Simulation summary

With r2SCAN, we obtain for the (001) facet of MnPd₆V₂ [#12] (7.7-Å-thick slab) a density of states within about 0.2 eV of the Fermi level of 0.630 states/eV per atom, a spin polarisation near the Fermi level of 41.39 % and a largest spin moment on one atom of 4.138 μB.